First-principles data

bixbyite In2O3 [Ia-3], C–W defect pair (C(O)–W(In)) / r2SCAN (remark: the host may rearrange around C_O–W_In(+8); C_O–W_In(+8) may not be converged; C_O(+5) may not be converged; a level of C_O–W_In may be missing) / binding energy (positive if they attract) (C_O(+5) + W_In(+3) → C_O–W_In(+8)): -5.03 eV
HfO2 [Pca2_1], Si–Sr defect pair (Si(Hf)–Sr(Hf)) / HSE06 (remark: some electrons of Si_Hf–Sr_Hf(-4) may be the host's own) / binding energy (positive if they attract) (Fermi level at the conduction band's bottom): -0.11 eV
monoclinic ZrO2 [P21/c], Si on Zr's site next to Ti on Zr's site / r2SCAN (remark: some electrons of Si_Zr–Ti_Zr(-3) may be the host's own; some electrons of Si_Zr(-2) may be the host's own) / binding energy (positive if they attract) (Si_Zr(-2) + Ti_Zr(-1) → Si_Zr–Ti_Zr(-3)): 0.11 eV
HfZrO4 [Pc], Ta–vacancy defect pair (Ta(Hf)–V(Hf)), an ordered alloy / HSE06 (remark: Ta_Hf–v_Hf(-5) may not be converged; some electrons of Ta_Hf(-4) may be the host's own; v_Hf can rearrange into a lower defect) / binding energy (positive if they attract) (Fermi level at the conduction band's bottom): -1.20 eV
α-Al2O3, F–H defect pair (F(O)–H(i)) / PBE0 / binding energy (positive if they attract) (F_O(+1) + H_i(+1) → F_O–H_i(+2)): -0.13 eV / binding energy (positive if they attract) (F_O(+1) + H_i(-1) → F_O–H_i(0)): 0.99 eV / binding energy (positive if they attract) (F_O(-1) + H_i(-1) → F_O–H_i(-2)): 0.58 eV
α-quartz SiO2 [P3_221], Hf–F defect pair (Hf(Si)–F(i)) / PBE0 (remark: Hf_Si–F_i can rearrange into a lower defect; F_i can rearrange into a lower defect) / binding energy (positive if they attract) (Hf_Si(0) + F_i(-1) → Hf_Si–F_i(-1)): 0.97 eV
alpha-quartz GeO2, Y–vacancy defect pair (Y(Ge)–V(O)) / HSE06 (remark: the host may rearrange around Y_Ge–v_O(-1); Y_Ge can rearrange into a lower defect) / binding energy (positive if they attract) (Fermi level at the conduction band's bottom): 0.35 eV
4H-SiC, B–vacancy defect pair (B(C)–V(Si)) / r2SCAN (remark: B_C–v_Si(-1) can rearrange into a lower defect; B_C–v_Si can rearrange into a lower defect; v_Si can rearrange into a lower defect) / binding energy (positive if they attract) (B_C(-1) + v_Si(0) → B_C–v_Si(-1)): 1.33 eV